HSE06 hybrid DFT run on α-quartz silicon dioxide in P3_221, No. 154, Al in an interstitial position (Al_i), in the lowest form on its migration path (remark: a rival form or path lies close; not checked against measurements) finished: lowest principal value of the defect elastic dipole, q = +3, Fermi energy at the valence-band maximum (expansion positive) = -3.4 eV, intermediate principal value of the elastic dipole tensor (positive = expansive) for charge state +3, Fermi level at the VBM = -0.9 eV, maximum eigenvalue of the elastic dipole tensor Pij for q = +3 and EF = E_VBM (positive = expansive) = -0.1 eV
r2SCAN meta-GGA run on α-Al2O3 in R-3c, interstitial Al, in its lowest form at each charge (remark: not checked against measurements) finished: lowest principal value of the defect elastic dipole, q = +3, Fermi energy at the valence-band maximum (expansion positive) = 5.6 eV, intermediate principal value of the elastic dipole tensor (positive = expansive) for charge state +3, Fermi level at the VBM = 5.6 eV, maximum eigenvalue of the elastic dipole tensor Pij for q = +3 and EF = E_VBM (positive = expansive) = 50.1 eV